Computed values

| crystal | space group | system | theory | remark | work function φ [eV] |
|---|---|---|---|---|---|
| ordered Zr0.25Ti0.75Te2 | #166 | two-dimensional crystal, 1L | LDA | - | 5.11 |
| Ta2WTiC4 (100) | #119 | t_film = 6.6 Å | r2SCAN | - | 3.56 |
| Hf3Se2 | I4/mmm | sheet, 3 layers | r2SCAN+D3(BJ) | doubtful | 3.91 |
| MoP2 (100) | #36 | t_film = 7.8 Å | r2SCAN+rVV10 | - | 4.35 |
| IrGaGe2 (110) | #63 | t_film = 7.1 Å | HSE06 | doubtful | 4.42 |
| Hf3Ti2C2N3 (010) | #44 | t_film = 4.5 Å | r2SCAN | - | 2.45 |
| ordered RhAs0.5Sb0.5 (001) | #14 | t_film = 14.4 Å | r2SCAN | - | 4.82 |
| MnFe2Ni (11-20) | #187 | t_film = 7.3 Å | r2SCAN | doubtful | 3.96 |
| EuAl2Ge2 (11-20) | #164 | t_film = 6.3 Å | HSE12 | - | 3.91 |
| Hf4NbZn5 | P4/mmm | (101) surface, 13.0 Å film | HSE06 | - | 4.00 |
| CsCo2S2 | I4/mmm | (100) surface, 3.7 Å film | r2SCAN | doubtful | 3.83 |
| ScPtNiSn (110) | #216 | t_film = 9.0 Å | SOGGA | - | 3.83 |